Simulation summary

[DFT (LDA)] PtRh₂W₃ in P3m1: volume per atom = 14.6 Å³ per atom
[DFT (r2SCAN)] 10H-ZnS in P6₃mc: frequency of the lowest Γ-point optical mode (negative values denote imaginary frequencies) = 27.82 cm⁻¹, orientationally averaged electronic relative permittivity εr,∞ = 5.422, orientationally averaged refractive index in the long-wavelength limit = 2.329, extraordinary minus ordinary refractive index = 0.004; vs experiment: ZnS (phase not stated): refractive index = 2.356 (298 K); ZnS (sphalerite, F-43m): electronic permittivity = 5.2; ZnS (wurtzite, P63mc): size of the birefringence = 0.02